Relaxed structures from a DFT study of S on O's site near the interface of amorphous HfO2 on monolayer MoS2

They can include metastable forms and reference structures, such as a clean host or a free molecule. Learned potentials proposed many of the starting structures, and made any amorphous part.

A periodic cell (H8Hf46Mo16O95S33, charge +6), relaxed in r2SCAN+rVV10:
198
Lattice="12.6898 0 0 0 10.9897 0 0 0 19.6023" pbc="T T T"
S 4.29 1.235 1.616
S 7.478 1.247 1.601
S 1.13 1.25 1.65
S 2.707 3.978 1.633
S 5.886 3.988 1.581
S 9.08 3.993 1.611
S 12.254 3.991 1.633
S 1.138 6.736 1.624
S 4.292 6.746 1.599
S 10.665 6.728 1.634
S 7.486 6.756 1.58
S 2.71 9.49 1.626
S 5.882 9.495 1.626
S 10.653 1.261 1.657
S 9.052 9.525 1.652
S 12.234 9.456 1.672
Mo 7.472 3.086 3.138
Mo 5.899 5.829 3.126
Mo 9.051 5.833 3.149
Mo 2.712 0.326 3.191
Mo 5.886 0.336 3.164
Mo 12.235 0.32 3.194
Mo 9.049 0.35 3.188
Mo 1.136 3.072 3.21
Mo 4.312 3.07 3.16
Mo 10.656 3.101 3.187
Mo 2.73 5.819 3.169
Mo 12.247 5.823 3.184
Mo 1.145 8.556 3.191
Mo 4.302 8.568 3.167
Mo 7.464 8.573 3.158
Mo 10.642 8.566 3.188
S 1.126 1.23 4.737
S 4.312 1.247 4.718
S 7.458 1.273 4.719
S 10.637 1.263 4.731
S 2.753 3.99 4.721
S 5.904 4.007 4.684
S 9.044 4.015 4.705
S 12.238 4.012 4.734
S 1.157 6.724 4.729
S 4.335 6.731 4.683
S 7.47 6.744 4.691
S 10.628 6.725 4.714
S 2.733 9.473 4.729
S 5.893 9.49 4.719
S 9.043 9.478 4.706
S 12.24 9.468 4.719
H 8.997 10.237 6.74
H 9.033 3.404 7.024
O 2.479 2.058 7.112
H 11.184 7.502 7.058
O 12.038 2.631 7.269
O 12.107 7.606 7.326
O 11.835 10.75 7.261
O 9.091 10.944 7.391
O 1.587 4.807 7.522
H 6.314 5.375 7.463
O 3.639 6.675 7.462
Hf 10.681 1.294 7.632
O 6.837 6.197 7.556
O 4.3 9.86 7.708
O 8.999 2.884 7.847
O 5.369 3.965 7.83
O 1.899 9.846 7.892
O 11.056 5.114 8.109
O 5.175 1.154 8.206
Hf 1.031 2.897 8.228
Hf 3.59 4.805 8.166
Hf 3.09 0.566 8.251
Hf 12.65 9.379 8.339
O 7.596 9.084 8.37
Hf 0.131 5.902 8.455
Hf 3.272 8.263 8.515
Hf 6.588 2.629 8.682
Hf 5.99 10.28 8.676
O 1.331 7.569 8.96
Hf 7.223 7.196 9.148
O 1.028 1.16 9.215
O 7.477 0.777 9.34
O 9.12 6.513 9.301
Hf 9.695 4.546 9.403
O 5.288 8.058 9.4
O 10.693 8.932 9.369
Hf 9.089 10.148 9.422
O 10.419 0.801 9.537
O 2.949 3.254 9.468
O 7.703 4.126 9.71
O 0.467 4.241 9.795
O 3.555 5.667 10.014
O 3.165 0.249 10.268
O 0.46 9.75 10.308
O 12.236 6.588 10.356
O 5.915 2.582 10.578
O 10.878 3.219 10.597
O 5.778 10.414 10.616
O 3.104 8.376 10.669
Hf 10.195 7.438 10.823
O 8.418 8.589 10.808
O 6.544 6.209 10.891
Hf 0.943 7.967 11.042
Hf 1.15 0.571 11.096
O 10.285 5.446 11.246
Hf 4.665 6.958 11.153
Hf 2.908 4.06 11.298
Hf 6.847 0.987 11.435
O 8.816 10.947 11.356
Hf 10.178 1.585 11.463
Hf 12.166 4.71 11.504
Hf 6.851 4.228 11.585
Hf 4.059 10.169 11.745
O 8.287 2.508 11.825
O 1.472 5.431 11.914
O 1.681 2.405 12.002
O 11.67 8.322 12.015
O 4.803 4.457 12.063
O 12.015 0.778 12.197
O 5.292 8.576 12.389
O 2.134 10.338 12.417
O 4.931 0.717 12.709
Hf 8.27 9.373 12.76
O 9.313 7.47 12.92
O 1.519 7.941 12.937
O 8.33 4.803 12.976
O 3.719 6.643 12.959
O 7.292 0.092 13.303
O 12.263 3.707 13.369
O 9.933 1.673 13.534
O 6.42 3.007 13.51
O 12.241 6.244 13.642
O 2.833 4.03 13.651
O 9.961 9.833 13.662
Hf 1.913 6.136 13.873
Hf 11.145 8.004 13.861
Hf 1.292 2.715 13.998
O 6.094 5.925 14.017
Hf 11.298 0.318 14.137
Hf 8.473 3.048 14.106
Hf 5.01 7.663 14.215
Hf 1.718 9.493 14.234
Hf 4.806 4.296 14.261
Hf 8.103 6.318 14.319
O 7.196 8.352 14.343
O 1.786 0.704 14.483
Hf 5.891 1.018 14.478
O 12.362 9.557 14.524
O 3.695 9.237 14.684
Hf 11.626 4.901 15.054
O 10.106 6.356 15.118
O 4.534 2.394 15.162
O 12.473 1.811 15.316
O 0.982 4.77 15.312
O 3.623 5.943 15.303
O 1.458 7.582 15.298
O 10.195 3.456 15.384
O 7.931 4.592 15.461
O 7.571 1.795 15.582
O 5.813 10.45 15.735
O 10.581 0.342 16.036
O 5.293 7.835 16.24
O 2.141 2.724 16.305
O 9.381 8.896 16.283
O 1.808 9.818 16.413
Hf 1.508 0.809 16.456
O 5.355 4.437 16.48
O 7.83 6.947 16.527
Hf 7.129 8.952 16.453
Hf 4.045 9.646 16.739
Hf 10.988 2.255 16.788
O 11.927 6.93 16.822
Hf 4.231 2.647 17.138
Hf 9.953 7.121 17.103
Hf 1.023 7.966 17.118
O 3.413 0.631 17.191
O 12.028 3.956 17.231
Hf 1.298 4.333 17.245
Hf 7.198 5.044 17.264
Hf 3.937 6.197 17.284
Hf 7.578 1.606 17.576
Hf 9.945 10.339 17.649
O 1.761 6.167 17.715
O 3.145 8.097 17.691
O 12.203 9.574 17.707
O 7.94 10.502 17.658
O 12.652 1.156 17.876
O 3.282 4.247 18.01
O 9.675 1.419 18.093
O 5.687 1.721 18.051
O 5.702 9.279 18.098
O 7.81 3.451 18.173
O 9.142 5.637 18.231
O 5.715 6.15 18.424
O 9.968 8.464 18.698
H 5.992 10.002 18.669
H 9.485 4.903 18.754
H 5.93 7.01 18.816
S 12.386 10.771 18.777
H 10.35 8.215 19.549

A periodic cell (H8Hf46Mo16O95S33, charge +5, net moment 1 μB), relaxed in r2SCAN+rVV10:
198
Lattice="12.6898 0 0 0 10.9897 0 0 0 19.6023" pbc="T T T"
S 10.844 7.046 1.533
S 7.657 7.083 1.53
S 9.233 9.875 1.541
S 1.335 1.625 1.579
S 4.481 1.594 1.577
S 7.654 1.593 1.559
S 10.83 1.632 1.59
S 2.913 4.333 1.595
S 6.079 4.322 1.568
S 9.262 4.312 1.591
S 12.434 4.333 1.586
S 1.342 7.061 1.553
S 4.49 7.094 1.573
S 2.936 9.844 1.558
S 12.455 9.845 1.631
S 6.069 9.853 1.567
Mo 2.9 0.677 3.137
Mo 6.075 0.678 3.126
Mo 9.242 0.684 3.117
Mo 12.422 0.711 3.126
Mo 4.501 3.419 3.137
Mo 7.66 3.421 3.123
Mo 2.922 6.168 3.133
Mo 6.087 6.17 3.105
Mo 9.245 6.171 3.092
Mo 12.429 6.176 3.116
Mo 1.378 8.893 3.104
Mo 4.504 8.922 3.121
Mo 7.656 8.919 3.085
Mo 10.808 8.897 3.059
Mo 1.329 3.428 3.16
Mo 10.842 3.438 3.159
S 7.669 7.099 4.65
S 10.814 7.091 4.631
S 9.254 9.804 4.615
S 12.428 9.805 4.598
S 1.309 1.585 4.681
S 4.494 1.585 4.688
S 7.657 1.592 4.682
S 10.813 1.583 4.694
S 2.937 4.343 4.701
S 6.091 4.353 4.674
S 9.238 4.364 4.684
S 12.426 4.367 4.7
S 1.337 7.081 4.678
S 4.52 7.09 4.668
S 2.918 9.824 4.682
S 6.096 9.829 4.677
H 9.031 10.172 6.774
H 9.027 3.317 7
H 11.185 7.46 7.044
O 2.48 1.947 7.132
O 12.039 2.555 7.3
O 12.104 7.55 7.328
O 11.803 10.66 7.288
O 3.619 6.587 7.444
O 9.069 10.882 7.426
O 1.568 4.707 7.508
H 6.295 5.295 7.451
O 6.811 6.119 7.552
Hf 10.678 1.225 7.678
O 4.28 9.729 7.74
O 8.99 2.812 7.831
O 5.344 3.861 7.814
O 1.874 9.719 7.904
Hf 3.567 4.721 8.138
O 11.017 5.05 8.072
O 5.138 1.04 8.235
Hf 3.059 0.43 8.252
Hf 1.035 2.8 8.253
Hf 0.099 5.811 8.421
O 7.578 8.995 8.424
Hf 12.625 9.294 8.382
Hf 3.244 8.132 8.557
Hf 6.539 2.532 8.698
Hf 5.96 10.174 8.713
O 1.302 7.454 8.991
O 1.015 1.049 9.237
Hf 7.189 7.097 9.161
O 9.09 6.465 9.286
O 7.443 0.689 9.367
Hf 9.643 4.493 9.364
O 5.25 7.943 9.446
O 10.673 8.86 9.397
O 2.927 3.181 9.466
Hf 9.07 10.068 9.468
O 10.411 0.712 9.573
O 7.666 4.031 9.71
O 0.433 4.165 9.772
O 3.518 5.6 9.981
O 3.135 0.083 10.263
O 12.154 6.513 10.306
O 0.458 9.625 10.364
O 10.796 3.148 10.543
O 5.882 2.495 10.596
O 3.058 8.247 10.723
O 5.773 10.285 10.656
O 6.554 6.132 10.921
Hf 10.173 7.368 10.867
O 8.433 8.524 10.892
Hf 1.165 0.451 11.123
Hf 0.876 7.819 11.086
O 10.188 5.366 11.232
Hf 4.637 6.801 11.199
Hf 2.869 3.992 11.295
Hf 6.805 0.891 11.45
Hf 12.086 4.652 11.45
O 8.802 10.888 11.387
Hf 10.162 1.517 11.495
Hf 6.841 4.147 11.6
Hf 4.013 10.008 11.743
O 8.256 2.417 11.867
O 1.414 5.365 11.89
O 1.76 2.259 11.98
O 4.786 4.456 12.009
O 11.609 8.171 12.077
O 12.014 0.689 12.194
O 5.181 8.438 12.47
O 2.157 10.282 12.541
O 4.874 0.59 12.693
Hf 8.315 9.332 12.848
O 8.301 4.702 13.035
O 3.612 6.508 12.965
O 1.448 7.83 12.991
O 12.237 3.484 13.114
O 9.268 7.388 13.07
O 7.247 0.006 13.312
O 6.329 2.93 13.471
O 12.097 6.001 13.547
O 9.927 1.542 13.565
O 2.827 3.924 13.589
O 9.947 9.853 13.757
Hf 1.771 6.01 13.893
Hf 1.262 2.615 13.97
O 6.032 5.848 14.042
Hf 11.084 7.826 14.012
Hf 11.448 0.298 14.147
Hf 8.397 2.894 14.108
Hf 4.771 4.173 14.251
Hf 4.837 7.505 14.259
Hf 1.552 9.363 14.301
Hf 8.051 6.221 14.391
O 7.14 8.28 14.402
O 12.264 9.432 14.372
O 1.156 0.516 14.532
Hf 5.79 0.829 14.467
O 3.47 8.973 14.837
Hf 11.515 4.47 14.857
O 4.49 2.247 15.121
O 12.249 2.215 15.211
O 0.889 4.517 15.172
O 10.161 6.079 15.233
O 3.484 5.87 15.283
O 1.008 7.383 15.357
O 7.462 1.63 15.509
O 9.944 3.217 15.471
O 7.78 4.482 15.474
O 5.544 10.254 15.66
O 2.103 2.48 16.024
O 10.289 8.554 16.077
O 11.502 0.204 16.34
O 5.14 7.641 16.319
Hf 6.868 8.744 16.43
O 5.212 4.327 16.462
O 7.836 6.9 16.533
O 1.557 9.671 16.512
Hf 1.166 0.725 16.578
Hf 3.812 9.485 16.815
Hf 11.044 2.263 16.917
O 11.744 4.228 16.983
Hf 4.117 2.354 17.081
O 8.092 10.221 17.14
O 3.152 0.476 17.239
Hf 1.12 3.942 17.156
Hf 10.092 6.786 17.194
Hf 7.111 4.907 17.272
Hf 3.786 5.899 17.274
Hf 0.952 7.715 17.273
Hf 10.113 10.031 17.41
Hf 7.586 1.384 17.458
O 1.698 5.826 17.586
O 11.918 6.84 17.726
O 3.018 7.872 17.766
O 9.662 1.111 17.89
O 5.662 1.391 17.88
O 0.255 2.085 17.852
O 3.126 3.89 17.945
O 7.725 3.236 18.05
O 5.541 9.319 18.098
O 8.927 5.515 18.335
O 12.153 9.307 18.28
O 5.575 5.91 18.444
H 5.738 10.158 18.542
O 9.582 8.352 18.568
H 9.235 4.817 18.928
H 5.732 6.668 19.021
H 8.842 8.239 19.174
S 12.523 10.513 19.239

A periodic cell (H8Hf46Mo16O95S33, charge +5, net moment 1 μB), relaxed in r2SCAN+rVV10:
198
Lattice="12.6898 0 0 0 10.9897 0 0 0 19.6023" pbc="T T T"
S 1.032 1.288 1.645
S 4.207 1.286 1.592
S 7.41 1.297 1.588
S 2.621 4.031 1.611
S 5.811 4.039 1.561
S 9.007 4.044 1.609
S 12.164 4.044 1.627
S 1.046 6.799 1.617
S 4.21 6.798 1.578
S 7.41 6.804 1.567
S 10.583 6.795 1.629
S 2.62 9.543 1.616
S 5.802 9.547 1.606
S 8.986 9.561 1.631
S 10.586 1.299 1.659
S 12.135 9.55 1.713
Mo 5.808 0.388 3.141
Mo 4.232 3.122 3.134
Mo 7.393 3.137 3.127
Mo 5.817 5.881 3.106
Mo 8.974 5.886 3.144
Mo 4.22 8.622 3.146
Mo 7.383 8.624 3.138
Mo 2.634 0.38 3.177
Mo 8.971 0.394 3.181
Mo 12.153 0.381 3.226
Mo 1.055 3.123 3.193
Mo 10.575 3.147 3.188
Mo 2.647 5.872 3.15
Mo 12.16 5.877 3.179
Mo 1.056 8.615 3.19
Mo 10.557 8.619 3.195
S 1.065 1.292 4.738
S 4.24 1.301 4.695
S 7.374 1.321 4.705
S 10.546 1.315 4.746
S 2.677 4.041 4.697
S 5.818 4.06 4.665
S 8.959 4.067 4.701
S 12.162 4.061 4.728
S 1.079 6.773 4.718
S 4.252 6.786 4.661
S 7.382 6.798 4.676
S 10.546 6.774 4.718
S 2.658 9.53 4.718
S 5.811 9.543 4.696
S 8.948 9.526 4.699
S 12.156 9.517 4.738
H 9.036 10.221 6.761
H 9.064 3.357 7.009
O 2.532 1.997 7.102
H 11.203 7.521 7.076
O 12.094 2.598 7.263
O 12.135 7.607 7.32
O 11.902 10.735 7.301
O 9.157 10.92 7.415
O 1.645 4.766 7.49
H 6.362 5.344 7.484
O 3.702 6.649 7.457
O 6.886 6.166 7.574
Hf 10.737 1.271 7.672
O 4.351 9.817 7.726
O 9.037 2.856 7.844
O 5.42 3.931 7.837
O 1.951 9.8 7.911
O 11.08 5.087 8.056
O 5.219 1.119 8.23
Hf 1.094 2.852 8.215
Hf 3.64 4.78 8.16
Hf 3.135 0.515 8.26
Hf 0.161 5.868 8.392
O 7.645 9.067 8.39
Hf 0.012 9.351 8.38
Hf 3.323 8.218 8.539
Hf 6.63 2.597 8.705
Hf 6.033 10.248 8.71
O 1.38 7.512 8.941
O 1.093 1.126 9.231
Hf 7.267 7.177 9.162
O 9.166 6.505 9.28
O 7.528 0.752 9.36
Hf 9.724 4.53 9.371
O 5.334 8.027 9.424
O 10.746 8.921 9.382
O 2.993 3.232 9.46
Hf 9.14 10.133 9.451
O 10.48 0.773 9.573
O 7.752 4.093 9.724
O 0.5 4.213 9.732
O 3.603 5.651 9.994
O 3.219 0.176 10.274
O 12.234 6.557 10.276
O 0.547 9.686 10.351
O 10.896 3.188 10.549
O 5.974 2.56 10.604
O 5.844 10.383 10.647
O 3.142 8.325 10.691
Hf 10.232 7.415 10.828
O 8.485 8.589 10.836
O 6.617 6.191 10.906
Hf 0.981 7.861 11.042
Hf 1.228 0.526 11.123
O 10.296 5.416 11.227
Hf 4.715 6.893 11.182
Hf 2.939 4.046 11.297
Hf 12.187 4.687 11.415
O 8.887 10.944 11.382
Hf 6.901 0.962 11.459
Hf 10.249 1.564 11.518
Hf 6.921 4.212 11.611
O 1.498 5.454 11.843
Hf 4.103 10.116 11.767
O 8.358 2.485 11.868
O 1.764 2.36 11.986
O 4.856 4.49 12.03
O 11.714 8.239 12.011
O 12.093 0.747 12.216
O 5.318 8.533 12.392
O 2.24 10.402 12.528
O 4.994 0.683 12.7
Hf 8.4 9.392 12.814
O 1.547 7.931 12.926
O 8.396 4.781 13.018
O 3.738 6.616 12.976
O 9.354 7.457 12.951
O 12.285 3.662 13.182
O 7.365 0.092 13.33
O 6.451 3.003 13.485
O 10.013 1.597 13.596
O 2.878 4.009 13.571
O 12.287 6.196 13.646
O 10.072 9.862 13.719
Hf 1.92 6.094 13.868
Hf 11.2 7.931 13.885
Hf 1.29 2.703 14.001
O 6.123 5.926 13.992
Hf 8.513 2.998 14.125
Hf 11.524 0.341 14.199
Hf 4.827 4.29 14.235
Hf 5.036 7.656 14.217
Hf 8.128 6.31 14.346
O 7.242 8.372 14.335
Hf 1.707 9.434 14.282
Hf 5.928 0.993 14.471
O 12.369 9.441 14.524
O 1.219 0.57 14.575
O 3.716 9.235 14.692
Hf 11.607 4.723 14.921
O 4.589 2.376 15.119
O 12.326 2.242 15.232
O 0.986 4.622 15.198
O 10.151 6.324 15.162
O 3.656 5.854 15.301
O 1.556 7.509 15.28
O 10.072 3.425 15.427
O 7.859 4.596 15.482
O 7.581 1.779 15.587
O 5.787 10.472 15.754
O 2.2 2.587 16.038
O 5.359 7.884 16.199
O 11.186 0.306 16.282
O 9.365 8.976 16.3
Hf 7.124 8.99 16.435
O 1.798 9.736 16.446
O 7.853 6.986 16.517
Hf 1.383 0.778 16.637
O 5.328 4.395 16.553
Hf 4.025 9.547 16.746
O 11.915 7.35 16.806
Hf 11.116 2.419 16.89
O 11.839 4.383 17.008
Hf 4.216 2.512 17.087
Hf 9.989 7.176 17.088
O 3.331 0.574 17.22
Hf 1.192 4.019 17.169
Hf 1.148 7.791 17.17
Hf 7.188 5.093 17.281
Hf 3.865 5.928 17.3
Hf 7.594 1.665 17.578
Hf 9.957 10.404 17.617
O 1.707 5.921 17.662
O 3.241 7.903 17.668
O 7.955 10.561 17.662
O 0.307 2.191 17.829
O 9.7 1.46 18.016
O 5.695 1.657 18.03
O 3.184 4.007 17.983
O 5.712 9.284 18.106
O 7.785 3.504 18.214
O 9.116 5.758 18.279
O 5.654 6.169 18.405
H 5.976 10.039 18.648
S 0.044 10.58 18.63
H 5.774 7.087 18.698
O 10.294 8.64 18.667
O 0.382 9.055 18.719
H 9.479 5.054 18.829
H 11.102 8.509 19.187

A periodic cell (H8Hf46Mo16O95S33, charge +4), relaxed in r2SCAN+rVV10:
198
Lattice="12.6898 0 0 0 10.9897 0 0 0 19.6023" pbc="T T T"
S 5.872 4.025 1.533
S 4.272 6.793 1.539
S 7.472 6.799 1.54
S 1.11 1.297 1.601
S 4.271 1.28 1.561
S 7.466 1.289 1.559
S 10.634 1.304 1.627
S 2.681 4.017 1.575
S 9.07 4.032 1.581
S 12.234 4.032 1.591
S 1.115 6.781 1.563
S 10.646 6.763 1.6
S 2.694 9.537 1.562
S 5.869 9.545 1.575
S 12.211 9.492 1.63
S 9.034 9.577 1.612
Mo 2.699 0.368 3.137
Mo 5.867 0.381 3.12
Mo 4.291 3.116 3.108
Mo 7.456 3.126 3.105
Mo 2.71 5.863 3.107
Mo 5.877 5.87 3.077
Mo 9.034 5.871 3.122
Mo 12.238 5.867 3.142
Mo 1.134 8.597 3.136
Mo 4.285 8.618 3.11
Mo 7.445 8.616 3.118
Mo 9.031 0.392 3.163
Mo 12.221 0.361 3.156
Mo 1.118 3.118 3.164
Mo 10.645 3.141 3.162
Mo 10.623 8.604 3.151
S 5.874 4.053 4.648
S 4.309 6.779 4.639
S 1.112 1.269 4.703
S 4.29 1.292 4.68
S 7.428 1.314 4.692
S 10.624 1.3 4.716
S 2.739 4.045 4.685
S 9.024 4.052 4.684
S 12.234 4.061 4.71
S 1.151 6.77 4.691
S 7.439 6.785 4.657
S 10.618 6.766 4.689
S 2.716 9.519 4.688
S 5.865 9.533 4.682
S 9.021 9.512 4.676
S 12.234 9.501 4.685
H 8.956 10.231 6.709
H 11.288 7.503 6.914
H 8.979 3.396 7.007
O 2.493 2.065 7.161
O 12.018 2.64 7.334
O 12.149 7.604 7.345
O 11.847 10.759 7.309
O 9.086 10.903 7.394
H 6.316 5.363 7.45
O 3.651 6.652 7.51
Hf 10.662 1.289 7.583
O 1.587 4.795 7.559
O 6.847 6.169 7.597
O 4.306 9.845 7.733
O 8.959 2.89 7.842
O 5.375 3.949 7.861
O 1.908 9.835 7.929
O 11.063 5.109 8.141
O 5.185 1.145 8.225
Hf 1.031 2.884 8.246
Hf 3.59 4.784 8.173
Hf 3.098 0.56 8.262
O 7.6 9.062 8.391
Hf 12.662 9.376 8.35
Hf 0.137 5.898 8.465
Hf 3.28 8.248 8.532
Hf 6.605 2.623 8.677
Hf 6 10.272 8.672
O 1.344 7.551 8.996
O 1.041 1.15 9.243
Hf 7.227 7.179 9.167
O 7.483 0.76 9.35
O 9.126 6.497 9.328
Hf 9.701 4.532 9.415
O 5.293 8.034 9.424
O 10.707 8.928 9.4
Hf 9.1 10.136 9.414
O 10.382 0.823 9.513
O 2.959 3.244 9.507
O 7.711 4.112 9.733
O 0.483 4.23 9.831
O 3.556 5.654 10.038
O 3.176 0.242 10.287
O 0.471 9.736 10.335
O 12.237 6.578 10.372
O 5.93 2.564 10.585
O 10.883 3.213 10.619
O 5.783 10.394 10.617
O 3.114 8.369 10.691
Hf 10.204 7.427 10.84
O 8.425 8.574 10.826
O 6.549 6.191 10.917
Hf 1.165 0.56 11.113
Hf 0.949 7.952 11.062
Hf 4.67 6.941 11.164
Hf 2.905 4.06 11.313
O 10.293 5.436 11.267
Hf 6.856 0.967 11.429
O 8.826 10.929 11.359
Hf 10.185 1.566 11.455
Hf 12.173 4.702 11.518
Hf 6.853 4.207 11.596
O 8.293 2.488 11.839
Hf 4.068 10.154 11.752
O 1.47 5.438 11.939
O 1.685 2.394 12.032
O 11.679 8.298 12.045
O 4.805 4.431 12.079
O 12.016 0.763 12.194
O 5.3 8.562 12.405
O 2.152 10.335 12.441
O 4.946 0.702 12.715
Hf 8.278 9.361 12.768
O 9.321 7.458 12.938
O 8.336 4.787 12.98
O 3.724 6.626 12.971
O 1.536 7.938 12.957
O 7.301 0.079 13.305
O 12.279 3.71 13.393
O 9.944 1.66 13.534
O 6.427 2.996 13.528
O 2.835 4.031 13.675
O 12.265 6.249 13.692
O 9.97 9.823 13.665
Hf 1.915 6.132 13.899
Hf 11.146 7.99 13.892
Hf 1.3 2.711 14.024
O 6.101 5.912 14.023
Hf 11.305 0.31 14.142
Hf 8.485 3.03 14.11
Hf 5.013 7.648 14.228
Hf 4.812 4.284 14.274
Hf 8.109 6.302 14.324
Hf 1.727 9.486 14.253
O 7.203 8.337 14.352
O 1.79 0.695 14.503
Hf 5.903 1.007 14.484
O 12.369 9.548 14.535
O 3.702 9.224 14.702
Hf 11.638 4.891 15.091
O 10.109 6.331 15.125
O 4.525 2.371 15.157
O 12.472 1.799 15.316
O 1 4.764 15.345
O 3.638 5.948 15.317
O 1.468 7.58 15.322
O 10.202 3.44 15.383
O 7.942 4.574 15.458
O 7.586 1.772 15.588
O 5.824 10.431 15.729
O 10.583 0.328 16.037
O 5.303 7.819 16.25
O 2.136 2.713 16.325
O 9.409 8.873 16.276
O 1.812 9.809 16.43
Hf 1.506 0.798 16.478
O 5.371 4.41 16.459
O 7.842 6.926 16.523
Hf 7.134 8.93 16.468
Hf 10.986 2.238 16.797
O 11.935 6.915 16.814
Hf 4.055 9.643 16.754
Hf 4.236 2.639 17.135
Hf 9.959 7.102 17.114
Hf 1.025 7.962 17.142
O 3.417 0.622 17.193
O 12.022 3.956 17.213
Hf 1.303 4.323 17.283
Hf 7.216 5.014 17.266
Hf 3.946 6.2 17.302
Hf 7.585 1.572 17.589
O 7.956 10.471 17.648
O 1.766 6.16 17.723
O 3.148 8.091 17.693
O 12.202 9.575 17.703
Hf 9.962 10.316 17.662
O 12.644 1.166 17.865
O 5.691 1.708 18.026
O 3.298 4.249 17.992
O 9.682 1.391 18.093
O 7.839 3.419 18.147
O 5.703 9.277 18.086
O 9.141 5.62 18.232
O 5.726 6.078 18.41
O 9.976 8.441 18.689
H 5.971 9.944 18.731
H 9.461 4.941 18.841
S 12.401 10.769 18.788
H 5.943 6.791 19.027
H 10.253 8.18 19.58
